- CV6Zn2 (I4/mmm, tetragonal): DFT (r2SCAN) Θ_D (elastic) 512.8 K
- CaMnO8S2 (C2/m, monoclinic): B3LYP calculated band gap 5.72 eV